Compound	Space group	System	Theory	Remark	E$_{surf}$ [J m⁻²]	measured
CuSr$_2$O$_2$Br(11$\bar{2}$0) surface	R$\bar{3}$m, rhombohedral	d$_{slab}$ = 4.0 Å	PET-OMat-S (machine-learned potential)	-	0.53	-
GaCuNb$_4$C$_2$(11$\bar{2}$0) surface	P$\bar{6}$m2, hexagonal	d$_{slab}$ = 6.2 Å	HSE12s	doubtful: it includes the strain energy of another functional's geometry	2.60	-
Bi$_2$Ti$_6$N(0001) surface	P$\bar{3}$m1, trigonal	d$_{slab}$ = 14.4 Å	DFT (r2SCAN)	-	1.52	-
SrScCuTe3	Cmcm	(110) surface, 8.0 Å film	WC	doubtful: it includes the strain energy of another functional's geometry	0.61	-
Sc5CO5	C2/m	(100) surface, 4.7 Å film	AM05	doubtful: it includes the strain energy of another functional's geometry	2.64	-
AlB$_2$PAs$_2$(100) surface	Imm2, orthorhombic	d$_{slab}$ = 8.8 Å	WC	doubtful: it includes the strain energy of another functional's geometry	1.11	-
VRh3	Pm-3m	(111) surface, 8.7 Å film	DFT (PBEsol)	-	2.60	-
PtFeSc$_2$(110) surface	P4/mmm, tetragonal	d$_{slab}$ = 6.7 Å	PET-OMat-S (machine-learned potential)	-	1.48	-
hcp Sn(0001) surface	-	d$_{slab}$ = 10.6 Å	HSE03+SOC	doubtful: it includes the strain energy of another functional's geometry	0.33	Sn (I41/amd): mean surface energy = 0.673 J/m² (at melting point, in vacuum, zero creep)
TiLiSi$_2$O$_6$(110) surface	C2/c, monoclinic	d$_{slab}$ = 12.6 Å	PBEsol+U	doubtful: it includes the strain energy of another functional's geometry	0.84	-
ScMo5	Cmmm	(100) surface, 11.1 Å film	DFT-LDA	doubtful: it includes the strain energy of another functional's geometry	2.87	-
Eu$_2$O$_2$S(10$\bar{1}$1) surface	P$\bar{3}$m1, trigonal	d$_{slab}$ = 11.9 Å	DFT-LDA	doubtful: it includes the strain energy of another functional's geometry	1.48	-